Se diffusion along the Σ5(210)[001] STGB in fcc Ag
functional: r2SCAN
remark: this method missed its lab check
E_m(Se_Ag–V_Ag) along [001]: 0.61 eV